formula  space group  theory  volume [Å³/atom]
Nb5WCo4  P4/mmm  vdW-DF3-opt1  14.4
Sn$_{2}$FeTe$_{2}$F$_{2}$  P-4m2  SevenNet-l3i5 (machine-learned potential)  20.1